Simulation summary

CrW3Si8 (C222) by SevenNet-l3i5 (machine-learned potential) (remark: doubtful: the cell and its end members may not have kept one structure) -> energy of mixing from CrSi2 and WSi2 in the Fddd structure 13.59 meV/atom